{"compound": "low-density a-InGaZnO4 (ρ = 5.53 g/cm³)", "system": "Ga atom (bonded to 4 O; to 5 O without the defect; 2.07 Å from the defect) at an O vacancy holding one H (charge +1; as H on metal; the missing O was bonded to 3 Ga and 1 Zn; nearest metals Ga at 2.1 Å, Zn at 2.2 Å, Ga at 2.4 Å, Ga at 2.5 Å and Ga at 3.1 Å)", "method": "LAK on r2SCAN geometries", "remark": "such values missed their lab check; a learned potential made the glass; the structure isn't a minimum in HSE06", "quadrupole coupling C_Q of ⁷¹Ga [MHz]": -11.6}
{"compound": "a-InGaZnO (In:Ga:Zn = 2:2:1)", "system": "Ga atom (bonded to 4 O; 3.10 Å from the defect) at interstitial H (charge -1; as a hydroxyl; nearest metals Zn at 2.5 Å, Ga at 2.5 Å, In at 2.8 Å, Zn at 2.8 Å and In at 3.0 Å)", "method": "LAK on r2SCAN geometries", "remark": "such values missed their lab check; a learned potential made the glass; metals trap two of the electrons, and in HSE06 such forms are almost never as stable as charge +1", "quadrupole coupling C_Q of ⁷¹Ga [MHz]": -12.8}